We ran PET-OMat-S (machine-learned potential) on Y2SnC [P63/mmc] and found that its bulk modulus is 73 GPa.

When cobalt digermanide (CoGe2) [I4/mcm] is calculated with DFT-PBEsol, the bulk modulus is 155 GPa.

We ran SevenNet-0 (machine-learned potential) on EuCu4P3 [P4/mmm] and found that its bulk modulus is 84 GPa.

We ran DFT-r2SCAN on NaLiMnS2 [Cm] and found that its bulk modulus is 41 GPa.

We ran DFT-r2SCAN on Ni2PdIn2 [P3m1] (at the lattice parameters of Ni2CuIn2) and found that its bulk modulus is 149 GPa.

We ran PET-MAD-S 1.6 (machine-learned potential) on BaGaGeF [P4/nmm] and found that its bulk modulus is 44 GPa.

When Sc3ZrRu4 [C2/m] is calculated with MACE-MPA-0 (machine-learned potential), the bulk modulus is 149 GPa.

We ran PET-OMAD-S (machine-learned potential) on VW4Si3 [I4/mcm] and found that its bulk modulus is 254 GPa.

When titanium carbide (TiC) [P63/mmc] is calculated with DFT-r2SCAN, the bulk modulus is 240 GPa. Measurements on TiC (NaCl structure, Fm-3m) find a bulk modulus of 242 GPa (from elastic constants).

When KAgGe2H6 [Pm] is calculated with PET-OMat-S (machine-learned potential), the bulk modulus is 7 GPa.

We ran PET-OMAD-S (machine-learned potential) on V4Mo3Ru2 [P-3m1] and found that its bulk modulus is 241 GPa.

We ran PET-OMat-S (machine-learned potential) on CoPt3Ni4 [Imm2] and found that its bulk modulus is 202 GPa.

When HgCu5 [P-62m] is calculated with BLYP, the bulk modulus is 130 GPa.

We ran DFT-r2SCAN on CsNa2Bi [R-3m] and found that its bulk modulus is 10 GPa.

When Hf2ScN [P63/mmc] is calculated with MACE-MPA-0 (machine-learned potential), the bulk modulus is 120 GPa.

We ran r²SCAN+D3(BJ) on PtTeSe [P-3m1] and found that its bulk modulus is 53 GPa.

When CaSbO3 [C2/m] (at the lattice parameters of SrSbO3) is calculated with SevenNet-l3i5 (machine-learned potential), the bulk modulus is 97 GPa.

When Pt4AuNi5 [P4/mmm] is calculated with EAM (force field), the bulk modulus is 198 GPa.

When magnesium indium sulfide (MgIn2S4) [R-3m] is calculated with rev-vdW-DF2, the bulk modulus is 36 GPa.

We ran PET-OMat-S (machine-learned potential) on LaInSeTe [R3m] and found that its bulk modulus is 25 GPa.

We ran PET-OMat-S (machine-learned potential) on Cr3Sn [Pm-3n] and found that its bulk modulus is 210 GPa.

When TiMo3 [Fm-3m] (pressure: 5 GPa) is calculated with vdW-DF2, the bulk modulus is 214 GPa.

When GaAl4As4Sb [I-4m2] is calculated with DFT-PBEsol, the bulk modulus is 67 GPa.

When Ca4N2ClI [R-3m] is calculated with PET-OMat-S+D3(BJ) (machine-learned potential), the bulk modulus is 58 GPa.

When CdScAlSe2Te2 [C2] is calculated with PET-MAD-S 1.6 (machine-learned potential), the bulk modulus is 28 GPa.

When Pd5Au [Cmmm] is calculated with EAM (force field), the bulk modulus is 185 GPa.

When Zn7STe6 [R-3m] is calculated with PET-OMAD-S (machine-learned potential), the bulk modulus is 64 GPa.

We ran PET-MAD-S 1.6 (machine-learned potential) on Cs2AlF6 [P-3m1] (pressure: 15 GPa) and found that its bulk modulus is 102 GPa.

We ran N12 on LaPd3Ni2 [P6/mmm] and found that its bulk modulus is 137 GPa.

When CeNiMg3Al [Cmcm] is calculated with MACE-MPA-0 (machine-learned potential), the bulk modulus is 46 GPa.

We ran MACE-MPA-0 (machine-learned potential) on Cs3SnSb3 [Cm] and found that its bulk modulus is 14 GPa.

We ran PET-OMat-S (machine-learned potential) on Pt3Cu5 [I-4m2] and found that its bulk modulus is 179 GPa.